{"compound": "D022 Pt3V", "space_group": "I4/mmm, tetragonal", "system": "Ni substituting for Pt (Ni(Pt)) (site 1 of 2), 1 in 24", "method": "r2SCAN", "remark": "doubtful", "substitutional energy [eV]": 0.15}